Formula  Space group  System  Theory  Remark  Result
a-InGaZnO4  -  Zn atom (bonded to 4 O; 3.34 Å from the defect) at an O vacancy holding one H (charge +1; as H on metal; the missing O was bonded to 3 In and 1 Zn; nearest metals Zn at 1.8 Å, In at 2.2 Å, In at 2.3 Å, In at 2.5 Å and Zn at 3.0 Å)  r²SCAN  not checked against measurements; a learned potential made the glass; without the cell's charged background, about 0.2 eV higher per unit of positive charge; with the core hole its sign may differ  initial-state zinc 1s core-electron binding energy minus its mean value in the film without defects 0.52 eV; defect-induced initial-state shift in the Zn 1s binding energy of the same atom 0.03 eV
In1 Sb1  -  fluorine interstitial, Δμi = 0 for all elements, relative to the elemental phases  rev-vdW-DF2 with HSE06 band edges  an unsure finite-size correction; a lower state may be missing; not checked against measurements  defect formation energy at mid-gap -2.53 eV; defect charge state q (EF at midgap) -1 e
Ir  Fm-3m  randomly placed interstitial H atoms, 5.8 per 100 lattice sites  PBEsol  -  typical H–H nearest-neighbor distance 3.46 angstrom; typical distance d(H–Ir) to the closest Ir atom 1.94 angstrom; typical Ir–Ir nearest-neighbor distance 2.69 angstrom
scission of surface-bound CH2NH2 into surface-bound CH2 and NH2 on Co(0001)  -  -  rev-vdW-DF2  this method missed its lab check  activation energy (Ea) relative to the adsorbed reactant state 0.93 eV